DFT results

3-cation-layer unsupported (110) slab of polar Pmn2_1 HfO2, orientation given in the axes of a 3.4 × 5.1 × 3.8 Å cell, both faces clean; r2SCAN+rVV10 (remark: not checked against measurements); ⟨q_Bader⟩ of cations in cation layer 1 (surface layer = 1, average of both faces): 2.64 e; ⟨q_Bader⟩ of cations in cation layer 2 (surface layer = 1, average of both faces): 2.66 e
formation of [In(C2F3O2)(H2O)5]²⁺ from [In(H2O)6]³⁺ and C2F3O2⁻ in aqueous solution with release of H2O, ligand, in any protonation state: trifluoroacetate; DLPNO-CCSD(T)/CBS//B3LYP-D4 plus ωB97M-V/SMD solvation with no outer waters (remark: the same calculation in ωB97M-V/SMD missed its lab check; the method's mean absolute error on like measurements is 9.5 log units); log10 of the complex formation constant at 25 °C: 6.2
gas-phase dissociative electron attachment e⁻ + Mo(NtBu)2Me → Mo(NtBu)2 + CH3⁻; PBE0-D3(BJ)//ωB97X-D3(BJ) (remark: not checked against measurements; a ground state's spin is unsure); 0 K thermochemical threshold energy: 2.98 eV
Si(100)-(2×1) slab fully H-capped at the dimers, one H per dimer atom, etch step (*Si)2(*SiH)SiH + H2(g) → (*Si)2SiH2 + *SiH2 (H2 breaking the Si-Si dimer bond), 1.18 nm^2 surface supercell; HSE06-D3(BJ)//r2SCAN+rVV10 (remark: r2SCAN+rVV10 missed its lab check on barriers); activation barrier relative to the adsorbed state: 2.48 eV; E_TS relative to the separated reactants: 2.42 eV; activation barrier in the reverse direction: 2.65 eV; effective barrier, defined as the largest rise from any state to a later state: 2.48 eV
gas-phase reaction MoCl5 + HCOOH → Mo(HCOO)Cl4 + HCl; ωB97X-D3(BJ); Mo–Cl bond distance (reacting bond, first reactant): 2.28 Å; Mayer bond order of the reacting Mo-Cl bond in the first reactant: 1.13; Hirshfeld atomic charge on molybdenum in reactant 1: 0.65 e; R_H–O (reacting bond in reactant 2): 0.97 Å; MBO(H–O) for the reacting bond in the second reactant: 0.95
wet-chemical oxidation by aqueous HO2⁻ of the Ge-H bond in Ge(GeH3)F2-H (cluster model for germanium), with 3 extra water molecules treated explicitly, 1 mol L⁻¹ etchant, oxidation via a multistep mechanism; r2SCAN-D4/SMD//B3LYP-D4 (remark: this method missed its lab check; no saddle was found, so a constrained structure stands in for it); Gibbs energy of activation Δ‡G for TS1 measured from the isolated reactants (formation of the Ge-O bond, 25 °C): 19.4 kJ/mol
the gas-phase dissociative ionization e⁻ + Mo(CO)4(CNMe) → Mo(CO)4 + CNMe⁺ + 2 e⁻, CNMe: methyl isocyanide; ωB97M-V//ωB97X-D3(BJ) (remark: not checked against measurements); 0 K thermochemical threshold energy: 13.13 eV
GaAl7N8 (Cm, no. 8), substitutional P impurity at the N site (PN), ordered alloy structure, 2a position with a local environment of 3 Al and 1 Ga, site–neighbour distances averaging 1.91 Å; DFT (r2SCAN); N_unpaired (q = +6): 0.0; N_unpaired (q = +1): 1; N_unpaired (q = 0): 0.0
single Cu adatom on W(110) with Au in a quarter of its top layer; RPBE (remark: not checked against measurements; the added element's arrangement is assumed); E_a for hopping along the fast-diffusion direction: 0.582 eV; energy barrier for the exchange mechanism with a surface atom: 0.399 eV
4H-SiC(0001) slab with every top-layer silicon atom terminated by one hydrogen atom, reaction Si-H* + HfCl4 → Si-HfCl3* + HCl, 0.98 nm² surface unit cell, gas-phase pressure of 10 Pa; transition-state theory on r2SCAN+rVV10 (remark: this method missed its lab check on sticking probabilities; on the hexagonally stacked one of this polytype's two terraces; with estimated vibrations); log10 of the attempt frequency for reaction from the adsorbed state in s⁻¹ at 250 °C: 11.8; log10(k/s⁻¹) from the adsorbed state at 250 °C: -15.2
the reaction CH3CHCH* → CH3CCH* + H* on Si-terminated C49-TiSi2(021) (axes a < c < b); rev-vdW-DF2 (remark: this method missed its lab check); intrinsic activation energy of the surface step, from the adsorbed reactant: 0.96 eV
surface reaction CHCHCHCHC_ads → CCHCHCHC_ads + H_ads on single-crystal Ru(0001); rev-vdW-DF2; C-H bond length in the transition state (breaking bond): 1.54 Å; magnitude of the imaginary frequency at the transition state in the rigid-slab approximation: 762 cm-1; net QTAIM charge on the adsorbate in the transition state: -0.95 e; ZPVE correction to the forward barrier height: -0.10 eV
gas-phase reaction Mn(allyl) → Mn + allyl; ωB97M-V//ωB97X-D3(BJ) (remark: not checked against measurements); dissociation energy at 0 K: 0.86 eV
amorphous InGaZnO4 quenched at 3 K/ps, Zn atom (bonded to 4 O and 1 H; to 4 O without the defect; 1.78 Å from the defect) at interstitial H (charge -1; as H on metal; nearest metals Ga at 1.7 Å, Zn at 1.8 Å, Ga at 2.5 Å, In at 2.9 Å and In at 3.2 Å); LAK on r2SCAN geometries (remark: such values missed their lab check; a learned potential made the glass; usually not the lowest form at this charge); ⁶⁷Zn C_Q: 23.5 MHz
amorphous phase of In-Ga-Zn-O with 3:2:1 cation stoichiometry, O atom (bonded to 2 In and 1 Ga; to 3 In and 1 Ga without the defect; 3.09 Å from the defect) at interstitial H (charge -1; as a hydroxyl; nearest metals Zn at 2.6 Å, Ga at 2.6 Å, In at 2.8 Å, Ga at 2.9 Å and Zn at 3.3 Å); HSE06 on r2SCAN geometries (remark: such values missed their lab check; a learned potential made the glass; metals trap two of the electrons, and in HSE06 such forms are almost never as stable as charge +1; includes a lasting rearrangement of the glass); nuclear quadrupole coupling constant C_Q of ¹⁷O: 3.63 MHz
polar orthorhombic (Pca21) ZrO2 with Y on 6.25% of the cation sites, Ge on 3.12% of the cation sites and compensating vacancies on 1.56% of the O sites, stress-free, one quasi-random Zr29Y2GeO63 cell, lowest unconstrained path found for polarization reversal in 32 formula units; HSE06 on r2SCAN+rVV10 geometries (remark: not checked against measurements); transition-state energy for polarization switching, relative to the initial polar state: 23.9 meV per formula unit
Cu (Fm-3m, no. 225), freestanding 0.76-nm-thick (110)-oriented thin film, slab of 6 atomic layers, ordered O adlayer (5.5 atoms/nm²) on the top surface, 300 K, transport along [001]; RPBE on rescaled r2SCAN geometries (remark: not checked against measurements); ballistic-limit G/W: 6.18 G₀/nm; ballistic conductance normalised to cross-sectional area: 0.615 ×10¹⁵ S/m²; ballistic conductance per unit area relative to bulk: 0.585; σ/σ_bulk (same constant τ): 0.277; ballistic conductance normalized to the clean-film value in the same crystallographic direction: 0.628
gas-phase reaction Ir(acac)3 + H2 → IrH(acac)2 + Hacac, acac: acetylacetonato; ωB97M-V//PBE0-D3(BJ) (remark: not checked against measurements; oxidative addition wasn't searched); enthalpy of activation at 298 K (one step, relative to separated reactants): 168.6 kJ/mol; ΔG^‡ at 298 K, 1 bar for one step, referenced to isolated reactants: 196 kJ/mol; ΔG^‡ at 500 K, 1 bar for one step, referenced to isolated reactants: 215 kJ/mol; ΔG^‡ at 700 K, 1 bar for one step, referenced to isolated reactants: 234 kJ/mol
isolated neutral Mn–Tl atom pair, lowest-energy spin-unrestricted solution found; scalar-relativistic Hartree-Fock (remark: unlike r2SCAN's); number of unpaired electrons (n_α − n_β) at r = 0.9 Å: 2; number of unpaired electrons (n_α − n_β) at r = 1 Å: 4; number of unpaired electrons (n_α − n_β) at r = 1.3 Å: 8; number of unpaired electrons (n_α − n_β) at r = 1.4 Å: 8; number of unpaired electrons (n_α − n_β) at r = 1.5 Å: 8; number of unpaired electrons (n_α − n_β) at r = 1.6 Å: 8
reaction NbOBr2(g) + e⁻ → NbBr2⁺(g) + O(g) + 2e⁻; PBE0-D3(BJ)//ωB97X-D3(BJ) (remark: not checked against measurements); 0 K thermochemical threshold energy: 15.01 eV
rutile GeO2 (P4_2/mnm, no. 136), B interstitial (B_i), growth conditions chosen to minimise the dopant's formation energy, B chemical potential -2.26 eV referenced to the element; r2SCAN with HSE06 band edges (remark: a lower state may be missing; not checked against measurements); formation energy (charge +1, Fermi level at VBM): 1.75 eV
oxygen vacancy in amorphous Ga2O3, sample #6, 180 atoms; HISS + transition-state theory with r2SCAN prefactors (remark: a learned potential made the glass; not checked against measurements; corrected for the glass's own relaxation); log10 of the defect diffusion coefficient in cm²/s for charge state +2 at 100 °C: -28.5; log10 of the defect diffusion coefficient in cm²/s for charge state +2 at 200 °C: -22.6; log10 of the defect diffusion coefficient in cm²/s for charge state +2 at 300 °C: -18.8; log10 of the defect diffusion coefficient in cm²/s for charge state +2 at 400 °C: -16.2
SiBr2I(a) → SiBr2(a) + I(a) on the Si-terminated (10-12) face of TaSi2; harmonic transition-state theory on optB88-vdW//rev-vdW-DF2 (remark: the same calculation in rev-vdW-DF2 missed its lab check on barriers; the surface itself rearranges); log₁₀(k_−1/s⁻¹), reverse step, per site with θ = 1 for each reacting adsorbate, T = 300 °C: 8.7
wurtzite-structure Al0.83Sc0.17N with 2.08% of its cation sites occupied by In, σ = 0, monodomain, single SQS configuration, Al39Sc8InN48; DFT (r2SCAN) (remark: not checked against measurements); piezoelectric coefficient e33: 1.83 C/m²; piezoelectric coefficient e31: -0.65 C/m²; piezoelectric coefficient e15: -0.29 C/m²; e31,f: -1.41 C/m²